Calculated properties

With MACE-MPA-0 (machine-learned potential), we obtain for CoFeMoGe in F-43m a stiffness matrix element C11 of 225.7 GPa, a stiffness matrix element C12 of 252.6 GPa and a stiffness matrix element C44 of 78.80 GPa. Calculations on SbTlF6 in R-3 with PET-MAD-S 1.6 (machine-learned potential) yield a stiffness matrix element C11 of 14.22 GPa, a stiffness matrix element C12 of 14.45 GPa, a stiffness matrix element C13 of 6.52 GPa, a stiffness matrix element C33 of 8.60 GPa and a stiffness matrix element C44 of 3.14 GPa. With GGA-PBEsol, we obtain for NaUN4 in R-3m (remark: doubtful: the cell is unstable against strain in DFT) a stiffness matrix element C11 of -24.51 GPa, a stiffness matrix element C12 of 353.5 GPa, a stiffness matrix element C13 of 16.46 GPa, a stiffness matrix element C33 of 59.70 GPa and a stiffness matrix element C44 of 21.39 GPa. With PET-OMAD-S (machine-learned potential), we obtain for Mo2TaHfGe2 in P4mm (remark: doubtful: the cell is unstable against strain in DFT) a stiffness matrix element C11 of 215.6 GPa, a stiffness matrix element C12 of 227.8 GPa, a stiffness matrix element C13 of 107.3 GPa, a stiffness matrix element C33 of 373.7 GPa and a stiffness matrix element C44 of 42.46 GPa. With PET-OMat-S (machine-learned potential), we obtain for CuHgTa in P4/nmm a stiffness matrix element C11 of 170.9 GPa, a stiffness matrix element C12 of 82.80 GPa, a stiffness matrix element C13 of 65.14 GPa, a stiffness matrix element C33 of 94.21 GPa and a stiffness matrix element C44 of 3.88 GPa. Calculations on TlCs2Cl5 in I4mm with PET-OMat-S (machine-learned potential) yield a stiffness matrix element C11 of 12.27 GPa, a stiffness matrix element C12 of 5.97 GPa, a stiffness matrix element C13 of 5.63 GPa, a stiffness matrix element C33 of 11.54 GPa and a stiffness matrix element C44 of -1.58 GPa. With r²SCAN, we obtain for ordered Ba0.25Ca0.75O in Pm-3m (same cell size and shape as SrCa3O4) (remark: doubtful: two programs disagree under PBEsol) a stiffness matrix element C11 of 276.5 GPa, a polycrystalline Poisson's ratio ν (Hill average) of 0.288 and an isotropic aggregate VP of 7.220 km/s. With PET-OMat-S (machine-learned potential), we obtain for IrRhMnHf in P-42m a stiffness matrix element C11 of 205.1 GPa, a stiffness matrix element C12 of 216.9 GPa, a stiffness matrix element C13 of 146.5 GPa, a stiffness matrix element C33 of 237.0 GPa and a stiffness matrix element C44 of 82.58 GPa. Calculations on In2ZnGeO6 in P-3m1 with BEEF-vdW (remark: doubtful: the cell is unstable against strain in DFT) yield a stiffness matrix element C11 of 133.7 GPa, a stiffness matrix element C12 of 92.06 GPa, a stiffness matrix element C13 of 24.61 GPa, a stiffness matrix element C33 of 35.90 GPa and a stiffness matrix element C44 of 0.10 GPa. Calculations on Nb2Pd3Ag in P4mm with GGA-PBEsol (remark: doubtful: the cell is unstable against strain in DFT) yield a stiffness matrix element C11 of 197.4 GPa, a stiffness matrix element C12 of 246.2 GPa, a stiffness matrix element C13 of 152.2 GPa, a stiffness matrix element C33 of 324.7 GPa and a stiffness matrix element C44 of 83.41 GPa. Calculations on BiAg4Au5 in P3m1 with PET-OMAD-S (machine-learned potential) yield a stiffness matrix element C11 of 112.3 GPa, a stiffness matrix element C12 of 112.4 GPa, a stiffness matrix element C13 of 85.35 GPa, a stiffness matrix element C33 of 100.6 GPa and a stiffness matrix element C44 of 6.67 GPa. With MACE-MPA-0 (machine-learned potential), we obtain for Sn7Au2Ca in I4/mmm a stiffness matrix element C11 of 60.83 GPa, a stiffness matrix element C12 of 51.97 GPa, a stiffness matrix element C13 of 44.84 GPa, a stiffness matrix element C33 of 63.72 GPa and a stiffness matrix element C44 of -6.23 GPa. With HSE, we obtain for TiV4Mo in F-43m a stiffness matrix element C11 of -54.39 GPa, a stiffness matrix element C12 of 338.6 GPa and a stiffness matrix element C44 of 10.92 GPa. With GGA-PBEsol, we obtain for bcc platinum (remark: doubtful: the cell is unstable against strain in DFT) a stiffness matrix element C11 of 205.7 GPa, a stiffness matrix element C12 of 314.5 GPa and a stiffness matrix element C44 of 165.8 GPa. With PET-MAD-S 1.6 (machine-learned potential), we obtain for CsTcCl6 in R-3m a stiffness matrix element C11 of 21.89 GPa, a stiffness matrix element C12 of 12.65 GPa, a stiffness matrix element C13 of 7.01 GPa, a stiffness matrix element C33 of 28.40 GPa and a stiffness matrix element C44 of -0.25 GPa. With SevenNet-0 (machine-learned potential), we obtain for ZrTi2BaO6 in P4/mmm a stiffness matrix element C11 of 257.3 GPa, a stiffness matrix element C12 of 131.8 GPa, a stiffness matrix element C13 of 105.9 GPa, a stiffness matrix element C33 of 325.3 GPa and a stiffness matrix element C44 of -11.22 GPa.